When the reaction SiF4(g) → SiF3* + F* (dissociative adsorption; SiF3 goes to the Si rest atom and F to the Si adatom) at an adatom and the nearest rest atom (bare Si and bare Si) on clean Si(111)-(2×2) adatom reconstruction (1.54 nm² cell) is calculated with transition-state theory on r2SCAN+rVV10 (remark: this method missed its lab check on barriers), the log10(r/s⁻¹) per free site from the gas at 1 Torr and 400 °C is 1.7, the log10(r/s⁻¹) per free site from the gas at 1 Torr and 600 °C is 1.9, the log10(r/s⁻¹) per free site from the gas at 1 Torr and 800 °C is 2.0, the log10(r/s⁻¹) per free site from the gas at 1 Torr and 1000 °C is 2.1, the decadic logarithm of the unimolecular rate constant (s⁻¹) for reaction of the adsorbed complex at 400 °C is 9.7 and the decadic logarithm of the unimolecular rate constant (s⁻¹) for reaction of the adsorbed complex at 600 °C is 10.1.
When the etch step (*O)3SiF + H2O(g) → (*O)2SiF(OH) + *OH (H2O breaking the Si-O back bond; biaxially strained by -4%) on α-cristobalite SiO2(101) with 4.9 single silanols per nm² (1.50 nm² cell) is calculated with transition-state theory on HSE06-D3(BJ)//r2SCAN+rVV10 (remark: r2SCAN+rVV10 missed its lab check on barriers), the log10(r/s⁻¹) for barrier crossing per vacant site from the gas at 1 Torr and 25 °C is -18.9, the log10(r/s⁻¹) for barrier crossing per vacant site from the gas at 1 Torr and 250 °C is -10.0, the log10(r/s⁻¹) for barrier crossing per vacant site from the gas at 1 Torr and 600 °C is -5.1, the decadic logarithm of the barrier-crossing rate constant in s⁻¹ from the adsorbed state at 25 °C is -18.7, the decadic logarithm of the barrier-crossing rate constant in s⁻¹ from the adsorbed state at 250 °C is -5.6 and the decadic logarithm of the barrier-crossing rate constant in s⁻¹ from the adsorbed state at 600 °C is 1.3.
When the reaction O-SiH(NMe2)2* + H2O → O-SiH(NMe2)(OH)* + HNMe2 (co-reactant's ligand exchange; following O-H* + SiH(NMe2)3 → O-SiH(NMe2)2* + HNMe2; the grafted Si is bonded to one O of the surface) on hydroxylated monoclinic HfO2(-111) surface bearing 2.3 terminal OH and 2.3 bridging OH per nm² (1.31 nm² cell) is calculated with transition-state theory on rev-vdW-DF2//r2SCAN+rVV10 (remark: r2SCAN+rVV10 missed its lab check on barriers; a higher saddle may lie on the way; the barrier may be largely the molecule's release from another site), the log10(r/s⁻¹) per free site from the gas at 1 Torr and 300 °C is 2.3, the log10(r/s⁻¹) per free site from the gas at 1 Torr and 400 °C is 2.1, the decadic logarithm of the unimolecular rate constant (s⁻¹) for reaction of the adsorbed complex at 100 °C is -1.6, the decadic logarithm of the unimolecular rate constant (s⁻¹) for reaction of the adsorbed complex at 200 °C is 1.3, the decadic logarithm of the unimolecular rate constant (s⁻¹) for reaction of the adsorbed complex at 300 °C is 3.1 and the decadic logarithm of the unimolecular rate constant (s⁻¹) for reaction of the adsorbed complex at 400 °C is 4.4.
We ran transition-state theory on RPBE//r2SCAN+rVV10 on the reaction H2O → OH* + H* (dissociative adsorption) on bare Ge(100), with buckled dimers (p(2×2)) (1.28 nm² cell) (remark: r2SCAN+rVV10 missed its lab check on barriers) and found that its log10(rate/s⁻¹) per free site from the gas at 1 Torr, 100 °C is -5.9, its log10(rate/s⁻¹) per free site from the gas at 1 Torr, 200 °C is -4.3, its log10(rate/s⁻¹) per free site from the gas at 1 Torr, 300 °C is -3.2 and its log10(rate/s⁻¹) per free site from the gas at 1 Torr, 400 °C is -2.4.
When the reaction N-Si(NCO)3* + NH3 → N-Si(NCO)2(NH2)* + HNCO (co-reactant's ligand exchange; following N-H* + Si(NCO)4 → N-Si(NCO)3* + HNCO; the grafted Si is bonded to one NH of the surface) on (0001)-oriented beta-Si3N4 with surface concentrations of 6.0 NH2/nm2 and 6.0 NH/nm2 (1.50 nm² cell) is calculated with transition-state theory on r2SCAN+rVV10 (remark: this method missed its lab check on barriers; a higher saddle may lie on the way; the products lie above the transition state), the log10(r/s⁻¹) per free site from the gas at 1 Torr and 100 °C is -1.1, the log10(r/s⁻¹) per free site from the gas at 1 Torr and 200 °C is -0.6, the log10(r/s⁻¹) per free site from the gas at 1 Torr and 300 °C is -0.4, the log10(r/s⁻¹) per free site from the gas at 1 Torr and 400 °C is -0.2, the decadic logarithm of the unimolecular rate constant (s⁻¹) for reaction of the adsorbed complex at 100 °C is 4.8 and the decadic logarithm of the unimolecular rate constant (s⁻¹) for reaction of the adsorbed complex at 200 °C is 6.2.
We ran transition-state theory on RPBE//r2SCAN+rVV10 on the reaction SiCl2(g) + CH3* → CH2(SiHCl2)* (insertion in a surface bond) at a surface Si atom on otherwise H-covered 4H-SiC(11-20) (a neighbouring C bears H, 1.07 nm² cell) (remark: not checked against measurements; a higher saddle may lie on the way) and found that its log10(r/s⁻¹) per free site from the gas at 1 Torr and 1100 °C is -5.7, its log10(r/s⁻¹) per free site from the gas at 1 Torr and 1350 °C is -4.4 and its log10(r/s⁻¹) per free site from the gas at 1 Torr and 1600 °C is -3.5.
When the reaction SnCl4(g) + H* → SnCl3* + HCl(g) (exchange with a surface group; the two bonds swap partners) at a surface Sn atom next to Ge on H/Ge(001)-(2×1) (2.56 nm² cell) is calculated with transition-state theory on HSE06-D3(BJ)//r2SCAN+rVV10 with a ωB97M-V cluster correction (remark: not checked against measurements), the log10(rate/s⁻¹) per free site from the gas at 1 Torr, 300 °C is -6.3, the log10(rate/s⁻¹) per free site from the gas at 1 Torr, 400 °C is -5.0, the log10(rate/s⁻¹) per free site from the gas at 1 Torr, 500 °C is -4.0, the log k (base 10, s⁻¹) referenced to the adsorbed state, T = 300 °C is 0.3, the log k (base 10, s⁻¹) referenced to the adsorbed state, T = 400 °C is 2.3 and the log k (base 10, s⁻¹) referenced to the adsorbed state, T = 500 °C is 3.7.